Computed values

rev-vdW-DF2 gives the surface reaction Al(CH3)3(ads) + RuCl4(ads) → Al(CH3)3Cl(ads) + RuCl3(ads) on Ru(0001) (remark: this method missed its lab check; only an estimate, as no saddle converged) an activation barrier with respect to the separately adsorbed reactants of 0.18 eV.